## Ti7Ta2Sn2C6As2 (P2/m)
r²SCAN results
equilibrium crystal shape (ECS) elongation: 1.08
flatness of the minimum-surface-energy crystal shape: 2.49
area fraction of the dominant facet family in the Wulff shape: 58 %
Wulff-shape surface energy Σγ_hkl A_hkl/ΣA_hkl: 1.14 J/m²
formation energy E_f of 5 nm NPs: -0.726 eV per atom
ECS sphericity: 0.74

## trigonal CaRu2O6 (No. 162)
r²SCAN results
volume: 13 Å^3/atom

## tetragonal W2Pt5Cu2 (No. 139)
r²SCAN results
compression modulus: 255 GPa

## CdAl3PbAs5 (P1), (001) surface
r²SCAN results
specific surface energy: 0.8 J/m²